First-principles data

Crystal	Symmetry	System	Theory	Remark	Result
BaSrFeH6	F-43m	-	DFT-PBEsol	doubtful	static dielectric constant 11.8
cubic PrN (praseodymium nitride)	Fm-3m	+0.5% biaxial strain in the (001) plane	SevenNet-0 (machine-learned potential)	without LO-TO splitting	highest zone-center phonon frequency 176 cm-1
trigonal HgCd₇S₆Te₂	P3m1	-1% biaxial strain in the (0001) plane	Stillinger-Weber (force field)	-	volume 26.5 Å³/atom
monoclinic TaWMo₆	Pm	-	DFT-PBEsol	-	volume 15.7 Å³/atom